HfSnI8 (P2); PET-MAD-S 1.6+D3(BJ) (machine-learned potential); bulk modulus: 13 GPa